Simulation summary

HSE06 predicts that a Cd substitutional in c-Si (charge +1, spin 3/2, about Td symmetry, nucleus: Si with 4 Si at 2.35 Å, 7.72 Å from the atom with the most spin, mean of 12 alike) (remark: the isotropic part lacks core polarization) has a ²⁹Si isotropic hyperfine coupling constant of -1.60 MHz and a b(²⁹Si) (A∥ = a + 2b) of -0.79 MHz.